DFT results

Compound & Case & Method & Remark & Si-29 contact hyperfine constant [MHz] & Anisotropic ²⁹Si hyperfine constant b (A∥ = a + 2b) [MHz] \\
\hline
silicon & gold on a lattice site next to boron on a lattice site, charge +1, spin 1/2, about C3v symmetry, nucleus: Si with 4 Si at 2.35 to 2.39 Å, 3.61 Å from the atom with the most spin, mean of 3 alike & HSE & sensitive to the k-mesh; the isotropic part lacks core polarization & -30.7 & -6.62 \\